First-principles data

A surface Ni atom (bonded to 4 Si, and to Cl of the adsorbate; 0.1 Å above the adsorbate-free surface's top heavy atom) beside intact adsorbed SiCl2 on clean (010) face of orthorhombic NiSi (Pnma, shortest axis b) (surface coverage 0.89 nm⁻²) was studied in RPBE ΔSCF on r2SCAN+rVV10 geometries (remark: its lab check passed, but had no case like this; the thin slab distorts; the surface is metastable, as it has a lower form; at best metastable, as a reacted form is lower), where its core-level Ni 2p3/2 binding-energy shift (relative to the substrate's own line) equals -0.89 eV. Within r2SCAN ΔSCF, an O atom (neighbours Ga at 1.84 Å (which has 4 O), In at 2.18 Å (6 O), In at 2.20 Å (5 O); 2.19 Å from the defect) at an O vacancy (charge +2; the missing O was bonded to 2 In and 1 Ga; nearest metals In at 2.0 Å, In at 2.1 Å, Ga at 2.4 Å, In at 2.9 Å and Ga at 3.4 Å) in amorphous In-Ga oxide (In:Ga = 2:1) (remark: not checked against measurements; a learned potential made the glass; includes a lasting rearrangement of the glass; without the cell's charged background, about 0.2 eV higher per unit of positive charge) is found to have a core-level O 1s binding-energy shift (relative to its element's mean in the defect-free film) of 0.22 eV. A Si atom (bonded to 3 O at 1.59 to 1.91 Å and 1 C at 1.87 Å; 2.7 Å from the defect's centre; 0.7 Å into the amorphous SiO2 from the interface) at an O vacancy (charge +2; 0.3 Å into the amorphous SiO2 from the interface) in a stack of SiO₂-covered 4H-SiC(1-100) was studied in HSE06 ΔSCF (remark: atoms' shifts narrowly missed their lab check; one small model of the interface; the frozen core made Si's shifts 12% too large in test molecules; includes this model's interface dipole), where its core-level Si 2p binding-energy shift (relative to the mean line inside the 4H-SiC without the defect) equals 3.52 eV. A pair made of a H interstitial and substitutional In on the Zn site in OZn (total magnetic moment 1 μB for q = +1 and 0 μB for q = 0, metastable configuration at q = 0) was studied in HISS + one-dimensional multiphonon theory with HSE06 coupling (remark: one charge is never the lowest (negative U); the pair isn't bound at some charges; near or past the s-wave limit, so it only shows fast capture; such values missed their lab check badly, and real capture can be far faster), where its direct multiphonon capture cross-section at 300 K (electron capture at charge +1) equals 1.8e-12 cm². Within PBEsol on r2SCAN geometries, one impact of a neutral 35 eV Ar atom on bare amorphous Al₂O₃ (incidence along the surface normal, lateral distance 0.79 Å to the O atom 0.6 Å below the top and 0.88 Å to the Al atom 1.2 Å below the top, slab temperature 0 K) (remark: not checked against measurements; one trajectory, not a mean; a learned potential made the glass) is found to have a lasting energy change (of the relaxed slab and whatever left it, at rest, over the untouched slab and the free projectile) of 1.41 eV. Within HSE06 on r2SCAN geometries, an In atom (neighbours O at 2.10, 2.11 and 2.19 Å; nearest metal Ga at 3.35 Å; 2.1 Å from the defect) with the most spin in its sphere at an O vacancy holding one H (charge 0; as H on metal; the missing O was bonded to 2 In and 1 Zn; nearest metals In at 2.1 Å, Zn at 2.2 Å, In at 2.4 Å, Ga at 3.1 Å and Ga at 3.8 Å) in reduced-density amorphous InGaZnO₄ (ρ = 4.75 g cm⁻³) (remark: not checked against measurements; a learned potential made the glass; it may ionize in a larger cell; this method's Ga and In couplings were 30 to 70% too small in two measured radicals; the isotropic part lacks core polarization; this form is never the stable one in HSE06) is found to have an isotropic ¹¹⁵In hyperfine coupling of 7205 MHz, a principal ¹¹⁵In hyperfine value (smallest in size) of 7122 MHz, a principal ¹¹⁵In hyperfine value (middle in size) of 7127 MHz and a principal ¹¹⁵In hyperfine value (largest in size) of 7367 MHz. S on O's site next to interstitial O in alpha-quartz SiO2 in P3221 (in its lowest form at each charge) was studied in DD-r2SCAN (remark: not checked against measurements), where its lowest principal value of the elastic dipole (positive if it expands the crystal) (charge -2, Fermi level at the valence band top) equals 9.7 eV, its middle principal value of the elastic dipole (positive if it expands the crystal) (charge -2, Fermi level at the valence band top) equals 11.5 eV and its highest principal value of the elastic dipole (positive if it expands the crystal) (charge -2, Fermi level at the valence band top) equals 18.6 eV. An In atom (with a share of the trapped electrons; neighbours O at 2.14, 2.22, 2.27, 2.42 and 2.45 Å; nearest metal Zn at 3.02 Å; 3.4 Å from the defect) at an O vacancy holding one H (charge -1; as H on metal; the missing O was bonded to 2 In, 1 Ga and 1 Zn; nearest metals Zn at 1.9 Å, In at 2.3 Å, In at 2.3 Å, Ga at 2.5 Å and In at 3.4 Å) in a-InGaZnO (In:Ga:Zn = 1:2:1) was studied in LAK ΔSCF on r2SCAN geometries (remark: not checked against measurements; a learned potential made the glass; it may ionize in a larger cell; metals trap two of the electrons, and in HSE06 such forms are almost never as stable as charge +1; without the cell's charged background, about 0.2 eV higher per unit of positive charge), where its core-level In 3d binding-energy shift (relative to its element's mean in the defect-free film) equals -0.86 eV. Within r2SCAN meta-GGA, cleavage on the (100) plane of Cu3Sn in Pmmn (D0a structure, axes b < c < a, cut between atomic planes 1.35 Å apart, with Cu and Sn outermost on one side and Cu on the other) is found to have a rigid separation energy (at a rigid opening of 1.4 Å) of 1.755 J/m², a rigid separation energy (at a rigid opening of 1.9 Å) of 2.156 J/m², a rigid separation energy (at a rigid opening of 2.6 Å) of 2.510 J/m², a rigid separation energy (at a rigid opening of 3.6 Å) of 2.634 J/m² and a rigid separation energy (rigidly separated, far apart) of 2.665 J/m². A random atom in a-InGaZnO (In:Ga:Zn = 1:3:2) (no defects) was studied in HSE06 ΔSCF on r2SCAN geometries (remark: not checked against measurements; a learned potential made the glass), where its core-level Ga 2p binding-energy shift (relative to its element's mean in the defect-free film, mean over 16 sites) equals -0.05 eV, its core-level Ga 2p binding-energy shift (relative to its element's mean in the defect-free film, lowest of 16 sites) equals -0.56 eV, its core-level Ga 2p binding-energy shift (relative to its element's mean in the defect-free film, highest of 16 sites) equals 0.34 eV, its scatter (1σ) of the core-level Ga 2p binding-energy shift (over 16 sites) equals 0.22 eV, its core-level Ga 2p binding-energy shift (relative to its element's mean in the defect-free film, mean over the 13 sites where it's bonded to 4 O) equals -0.04 eV and its core-level Ga 2p binding-energy shift (relative to its element's mean in the defect-free film, mean over the 3 sites where it's bonded to 5 O) equals -0.09 eV. a Ga vacancy near the interface of SiO₂ on the polar faces of GaN (in GaN, 1.2 Å from interface 2 (GaN (000-1), N face, against SiO₂), 4 N neighbours) was studied in TASK (remark: one site in one model; shallow levels aren't counted; the defect moves or rebonds away from this site; includes a wider rearrangement of the stack), where its stable charge with the Fermi level at the VBM of GaN equals 3 e and its stable charge with the Fermi level at the CBM of GaN equals -3 e. Within r2SCAN meta-GGA, cubic SeZn in F-43m, no. 216 (under uniaxial tension along [111], all other stress components relaxed) is found to have a strain energy (at 1% tensile strain) of 0.8 meV/atom, a strain energy (at 2.5% tensile strain) of 4.7 meV/atom, a strain energy (at 5% tensile strain) of 18.0 meV/atom, a strain energy (at 7.5% tensile strain) of 39.3 meV/atom, a strain energy (at 10% tensile strain) of 67.5 meV/atom and a strain energy (at 12.5% tensile strain) of 100.5 meV/atom. Within HSE06 hybrid DFT, F-decorated O vacancy near the interface of amorphous Hf₀.₅Zr₀.₅O₂ on amorphous SiO₂ (0.3 Å from interface 1 on the amorphous Hf₀.₅Zr₀.₅O₂ side) (remark: one site in one model; a lower structure may be missing; not checked against measurements) is found to have a passivation reaction energy (negative if exothermic) exchanging atoms with F2 molecules (Fermi level at mid-gap of amorphous Hf0.5Zr0.5O2) of -4.68 eV and a passivation reaction energy (negative if exothermic) from HF, releasing 1/2 H2 (Fermi level at mid-gap of amorphous Hf0.5Zr0.5O2) of -1.77 eV. Within harmonic transition-state theory on RPBE//rev-vdW-DF2, the step HCOOH* → HCOO* + H* on DMPD-precovered Ru(0001) (1.3 DMPD/nm²) (1.59 nm² cell, dmpd: 2,4-dimethylpentadienyl) (remark: any barrier to entering the layer is left out) is found to have a log10 of the reaction probability per collision from the gas (300 °C, if the layer doesn't block it) of -3.9. a Si dangling bond (backed by two Si and one O) near the interface of HfO2 on Si(001) (0.6 Å into the Si from interface 2, the lower (001) face of Si against HfO2, total charge 0, reaction: among the atoms of Si• + HF, a step that breaks Hf-F and O-Hf and forms Si-F) was studied in HSE06 hybrid DFT (remark: one path at one site in one model; a more direct path may be much lower; not checked against measurements), where its energy of the transition state relative to the neutral dangling bond alone and HF in the gas equals 0.07 eV. Within r2SCAN on r2SCAN+rVV10 geometries, an unsupported 6-cation-layer (111) slab cleaved from ferroelectric o-HfO₂ (Pca21) (P ∥ c, 1 OH⁻ (positive face) and 1 H⁺ (negative face) per 45 Å² cell, with 2 Al in place of Hf and 1 missing O, dopants in the midplane layers) (remark: not checked against measurements; the doped film is only metastable; sensitive to the arrangement of H; its sign can depend on which middle layer the dopants took) is found to have a change on doping in the vacuum-level step (polarization's positive face minus polarization's negative face) of 0.14 eV.